Calculated properties

## NbSSe (R3m)
PBE+D3(BJ) results
density of states N(E) averaged over approximately E_F ± 0.2 eV: 0.890 states/eV per atom
Fermi-surface average of v_F: 2.304 10⁵ m/s

## titanium tungsten germanide Ti₂WGe₆ (C222), (001) biaxial strain, ε = +1.5%
LDA results
density of states N(E) averaged over approximately E_F ± 0.2 eV: 0.327 states/eV per atom